{"formula": "O-terminated TiN(111) with 1 ML O on the sites of the next N layer and H on 1/3 of the O atoms", "case": "reaction Mo(PhEt)2 → MoC8H10(H)* + C8H10* (addition of the surface's O-H to its PhEt ligand and its Mo, with what it took from the surface in brackets, in which further bonds part too; Mo(PhEt)2 = bis(ethylbenzene)molybdenum), supercell area 1.62 nm², p_gas = 10 Pa", "xc": "transition-state theory on r2SCAN+rVV10", "remark": "this method missed its lab check on sticking probabilities; other bonds change too", "log10 of the net turnover frequency in s⁻¹ at 150 °C, neglecting competing reactions": -9.9, "log10 of the net turnover frequency in s⁻¹ at 250 °C, neglecting competing reactions": -7.9, "log10 of the net turnover frequency in s⁻¹ at 350 °C, neglecting competing reactions": -6.8, "log10 of the net turnover frequency in s⁻¹ at 450 °C, neglecting competing reactions": -6.0}
{"formula": "clean a-HfO2 surface", "case": "reaction Mo(CO)6 → MoC6O6* (in which its C bonds to the surface's O), supercell area 1.19 nm², p_gas = 10 Pa", "xc": "transition-state theory on optB88-vdW//r2SCAN+rVV10", "remark": "r2SCAN+rVV10 missed its lab check on sticking probabilities; one patch of a glass that a learned potential made; the product can fall back, so it assumes a further step that takes 1 s", "log10 of the net turnover frequency in s⁻¹ at 150 °C, neglecting competing reactions": -2.7, "log10 of the net turnover frequency in s⁻¹ at 250 °C, neglecting competing reactions": -5.1, "log10 of the net turnover frequency in s⁻¹ at 350 °C, neglecting competing reactions": -6.6, "log10 of the net turnover frequency in s⁻¹ at 450 °C, neglecting competing reactions": -7.7}
{"formula": "amorphous Si3N4 with 4.3 NH2 and 4.3 NH per nm², carrying the product of N-H* + CoCp2 → N-Co(C5H5)* + CpH", "case": "reaction Co(C5H5)* + H2 → CoH* + CpH, supercell area 1.16 nm², p_gas = 10 Pa", "xc": "transition-state theory on HSE06-D3(BJ)//r2SCAN+rVV10", "remark": "not checked against measurements; a bond of the adsorbed molecule is much longer than in the gas; includes a rearrangement of the surface; its edge-sharing tetrahedra may be unusually reactive; one patch of a glass that a learned potential made; the precursor's own reaction is doubtful; the reference surface relaxed to a lower form; the slab has a lower form", "log10 of the net turnover frequency in s⁻¹ at 150 °C, neglecting competing reactions": -8.1, "log10 of the net turnover frequency in s⁻¹ at 250 °C, neglecting competing reactions": -5.2, "log10 of the net turnover frequency in s⁻¹ at 350 °C, neglecting competing reactions": -3.3, "log10 of the net turnover frequency in s⁻¹ at 450 °C, neglecting competing reactions": -2.1}
{"formula": "bare W(110)", "case": "reaction [C4H10O3Si]H* + HfCp(NMe2)3 → [C4H10O3Si]Hf(C5H5)(NMe2)2* + HNMe2 (HfCp(NMe2)3 = (cyclopentadienyl)tris(dimethylamido)hafnium) at a full inhibitor layer of butyltrihydroxysilane (bound by Si(nBu)(OH)3 → SiC4H11O3* + ½ H2; 5.4 per nm²), less one molecule per cell,, 1.48 nm² cell, gas at 10 Pa", "xc": "transition-state theory on optB88-vdW//r2SCAN+rVV10", "remark": "not checked against measurements; a product has no bond to the surface, and might desorb; an unconfirmed saddle; the reference layer relaxed to a lower form; the separated products may be too high; with estimated vibrations", "log10 of the net turnover frequency in s⁻¹ at 150 °C, neglecting competing reactions": -12.2, "log10 of the net turnover frequency in s⁻¹ at 250 °C, neglecting competing reactions": -11.2, "log10 of the net turnover frequency in s⁻¹ at 350 °C, neglecting competing reactions": -10.5}